amorphous phase of In-Ga-Zn-O with 1:3:2 cation stoichiometry, O atom (neighbours Ga at 1.85 Å (which has 4 O), Ga at 1.86 Å (4 O), In at 2.15 Å (5 O)), sample 3, generated by quenching, no defect introduced, smeared by 1 eV, energy axis anchored to the peak position measured for ZnO; r2SCAN with half a core hole (remark: such values missed their lab check; a learned potential made the glass); onset energy of the oxygen K-edge NEXAFS spectrum at the 0.25 Mb level: 532.70 eV; intensity-weighted mean energy of the O K-edge absorption (528–548 eV): 539.19 eV; energy of the 1st of 2 peaks in the oxygen K-edge X-ray absorption spectrum: 535.5 eV; absorption peak position E_peak at the O K edge (peak 2 of 2): 538.1 eV
CHOH adsorbed at the Al-terminated γ-TiAl(110) surface; r2SCAN+rVV10//rev-vdW-DF2 (remark: the same calculation in rev-vdW-DF2 missed its lab check; some starts fell apart, so it may be short-lived; the slab's lower magnetic state isn't used); ΔE_form with CH4, H2O and H2 gases as the energy reference: 1.65 eV
W(110) with one W atom 4.4 Å below the surface replaced by O, O moves off-site on relaxation; RPBE on rescaled rev-vdW-DF2 geometries (remark: the same calculation in rev-vdW-DF2 missed its lab check on pure metals); substitution energy of O for W (O referenced to gas-phase H2O minus H2, W to solid W): 3.60 eV
pair of neutral W and Pb atoms in vacuum, head-on approach along the lowest potential curve found, at the stated c.m. energy; scalar-relativistic CCSD(T) (remark: not checked against measurements; lacks spin-orbit coupling, which matters here; less sure, as one determinant describes the pair poorly); minimum approach distance at an energy of 1 eV: 2.108 Å; minimum approach distance at an energy of 3 eV: 2.012 Å; minimum approach distance at an energy of 10 eV: 1.821 Å
surface-hydroxylated m-ZrO2(-111) (4.5 OH_br/nm²), surface Zr atom (bonded to 6 O, and to N of the adsorbate; 1.5 Å below the adsorbate-free surface's top heavy atom) beside intact adsorbed pyridine, 0.75 nm⁻² coverage; PBEsol ΔSCF on r2SCAN+rVV10 geometries (remark: its lab check passed, but had no case like this; less sure for a transition metal in a compound); Zr 3d5/2 CLS relative to the substrate component: -0.20 eV
HfC in Fm-3m, No. 225; r2SCAN+rVV10 on rescaled r2SCAN geometries; ΔH_f: -1.17 eV/atom [observed: formation enthalpy = -225.9 kJ/mol (cubic, 298 K)]
face-centered cubic Co, Mo substitutional (MoCo); DFT-PBEsol; local magnetic moment on the solute atom: -0.5 μB; change in total magnetic moment due to the defect: -6.3 μB
amorphous gallium zinc oxide with an atomic Ga:Zn ratio of 1:5, O atom (bonded to 1 Ga and 3 Zn; 3.17 Å from the defect) at interstitial H (charge -1; as H on metal; nearest metals Zn at 1.6 Å, Zn at 1.7 Å, Zn at 2.2 Å, Zn at 2.8 Å and Zn at 3.2 Å); DFT-r2SCAN (remark: such values missed their lab check; a learned potential made the glass; usually not the lowest form at this charge; includes a lasting rearrangement of the glass); ¹⁷O C_Q: 3.05 MHz; quadrupolar asymmetry parameter η_Q: 0.46
the gas-phase reaction Ir(C5Me5)(cod) + NH3 → Ir(NH2)(cod) + C5Me5H, cod: 1,5-cyclooctadiene; r2SCAN-D4//PBE0-D3(BJ) (remark: not checked against measurements; a species has a lower, rearranged form); heat of reaction at 298 K (ΔH, negative if exothermic): 221.4 kJ mol⁻¹
gadolinium-doped wurtzite GaN (8.33% of cation sites), (0001) film, equibiaxial strain 0%, one SQS realization, cell contents Ga44Gd4N48; r2SCAN+rVV10 (remark: not checked against measurements); kt²: 3.1 %
*CH3CHCH → *CH2CHCH + *H on the Al/Ni-terminated NiAl(110) facet; harmonic transition-state theory on rev-vdW-DF2 (remark: this method missed its lab check on barriers); log10 of the forward rate constant in s⁻¹ at 200 °C: 0.2; log10 of the forward rate constant in s⁻¹ at 300 °C: 2.3; log10 of the forward rate constant in s⁻¹ at 400 °C: 3.9; log10 of the backward rate constant in site⁻¹ s⁻¹ at 300 °C and unit coverages: 4.2
InGaZnO4 in P2/m, No. 10, oxygen–zinc divacancy (VO–VZn), Ga and Zn ordered in rows, charge +1, spin 1/2, on the O site with 2 Ga and 2 Zn at a mean 1.99 Å, about C1 symmetry, nucleus: O with 2 Ga at 1.84 Å and 1 Zn at 2.20 Å, 3.01 Å from the atom with the most spin; r2SCAN on HSE06 geometries (remark: in a test radical the isotropic part was over 25% off the all-electron value); isotropic ¹⁷O hyperfine constant A_iso: -12.7 MHz; ¹⁷O axial hyperfine parameter b with A∥ = a + 2b: -17.1 MHz
SiI3CH2CHCH2* on Si-terminated PtSi(011) (setting with b < a < c); rev-vdW-DF2 (remark: this method missed its lab check on binding energies); adsorption Gibbs free energy ΔG_ads(T, p) at T = 200 °C and p = 10 Pa, harmonic approximation: -0.42 eV; adsorption Gibbs free energy ΔG_ads(T, p) at T = 300 °C and p = 10 Pa, harmonic approximation: -0.08 eV; adsorption Gibbs free energy ΔG_ads(T, p) at T = 400 °C and p = 10 Pa, harmonic approximation: 0.24 eV
Al on Hf's site in a stack of amorphous HfO2 between TaN(001) electrodes, 8.9 Å from the electrode's outer plane at interface 2, in the amorphous HfO2, at a site bonded to 6 O, 8.0×10¹³ per cm²; LAK (remark: one site in one model; the defect moves or rebonds away from this site; includes a wider rearrangement of the stack; far spins add noise; not checked against measurements); defect formation energy with E_F at the electrode's Fermi level, referenced to bulk fcc Al and hcp Hf: 0.93 eV
brookite TiO2 with 1 Al for Ti and 1 Cl for O in 16 formula units, most stable configuration found, fully relaxed cell; DFT-PBEsol (remark: the same calculation in r2SCAN+rVV10 missed its lab check; the rutile cell can't hold a distortion that may lower it; these methods wrongly put other TiO2 phases below rutile; the brookite cell's phonons weren't tested); E − E_rutile: -27.2 meV per formula unit
the gas-phase ion-pair formation e⁻ + WPhF5 → WF5⁻ + Ph⁺ + e⁻; PBE0-D3(BJ)//ωB97X-D3(BJ) (remark: not checked against measurements); thermochemical threshold at 0 K: 8.47 eV